With HSE, we obtain for V_O–N complex near the a-Hf0.5Zr0.5O2/a-SiO2 interface (z = 1.2 Å into amorphous Hf0.5Zr0.5O2, with z = 0 at interface 1) (remark: one site in one model; the passivant doesn't stay bonded at the defect; the defect moves or rebonds away from this site; includes a wider rearrangement of the stack; an unsure charge correction; this method missed its lab check) an E(+5/+4) − E_V, with E_V of amorphous Hf0.5Zr0.5O2 of 1.60 eV.